Formula; Symmetry; System; measured; Theory; Remark; Result
orthorhombic SiP2; Pbam, no. 55; -; -; r²SCAN+rVV10; -; "modulus of elasticity in shear 19 GPa; Young's modulus (Y) 45 GPa"
Ba(BrO3)2·H2O(20-1) surface; C2/c, no. 15; -; -; DFT (r2SCAN); -; surface energy 0.25 J m-2
Eu3InO; Pm-3m, no. 221; -; -; DFT (r2SCAN); -; "density 7.61 g/cc; energy relative to the most stable decomposition products -35 meV per atom; E_coh 3.88 eV/atom; D(EF) 1.55 per eV per atom"
AgMgF3; R-3c, no. 167; -; -; a learned potential, harmonic, on a structure that the potential relaxed and DFT didn't; -; "lowest Γ-point optical phonon frequency from a machine-learned potential (negative if imaginary) -26 cm-1; highest Γ-point phonon frequency without LO-TO splitting (machine-learning potential) 511 cm-1; lowest vibrational wavenumber among modes that double the unit cell (machine-learned force field, negative when imaginary) 49 cm-1; highest phonon frequency from a machine-learned interatomic potential 585 cm-1"
SrMnF5; C2/c, no. 15; -; -; DFT (HSE06); -; HSE06 generalized Kohn–Sham gap underlying the G₀W₀ calculation 4.00 eV
ErIrIn; P-62m, no. 189; -; -; DFT (r2SCAN); 4f levels left out; calculated electronic band gap 0.00 eV
Fe4Pt(105) surface; I4/mmm, no. 139; -; -; DFT (r2SCAN); -; surface energy 2.17 J m-2
Hf6ON; R-3; -; -; DFT (r2SCAN); -; magnetic moment 0.00 μB/atom
Mn3Se2S4; P3m1, no. 156; -; -; DFT (r2SCAN); -; cell volume per atom 20.4 Å^3/atom
In2SnBi2; C2/m, no. 12; -; -; r²SCAN+rVV10; -; cell volume per atom 29.6 Å^3/atom
KMgBO3; P2_13, no. 198; -; -; DFT (r2SCAN); -; "modulus of elasticity in shear 26 GPa; Young's modulus (Y) 69 GPa"
Fe3Co4Al; P4/mmm; -; -; r²SCAN+DMFT at 600 K with a fixed double counting, paramagnetic; -; "band gap of the paramagnetic state from DMFT 0.0 eV; maximum DMFT instantaneous local moment √⟨m_z²⟩ 2.73 Bohr magnetons; maximum persistent local moment μ_loc (one Cartesian component, paramagnetic DMFT) 2.48 Bohr magnetons"
Sr2HgP2; I4/mmm; -; -; hybrid DFT (HSE06); -; calculated electronic band gap 0.90 eV
Cs2SiS3; C2/m; -; -; hybrid DFT (HSE06); -; calculated electronic band gap 4.05 eV
Zn4MnSe4S; Imm2, no. 44; -; -; DFT (r2SCAN); -; calculated electronic band gap 2.05 eV
NaCl; P63/mmc; (0001) surface; NaCl (Fm-3m): surface energy 0.3 J/m² (in air, splitting); DFT (r2SCAN); -; surface energy 0.17 J m-2